Simulation summary

* PdSeI2 in P-1, (010) surface, 12.7 Å film: HSE computed direct band gap 0.865 eV
* orthorhombic Mo₂NbW₃(110) surface in Imma, 4.0 Å thick film: HSE computed electronic band gap 0.00 eV